Calculated properties

1. hexagonal perovskite Ba3MgRu2O9, temperature: 300 K: r²SCAN cubic forces at classical thermal displacements percent of harmonic 16, four phonon percent of heat carrying phonons scattering 7, tunnelling percent of conductivity 9
2. zirconium tin carbide MAX phase: r²SCAN resistivity rise at 300 K 0.38 % per K, resistivity at 77 K 2.5 μΩ cm, resistivity of 8nm wire along best of three axes at 300 K 26 μΩ cm, current weighted mean free path at 300 K 9.2 nm, Drude lifetime at 300 K 12 fs, electronic thermal conductivity by Wiedemann Franz at 300 K 43 W/(m K)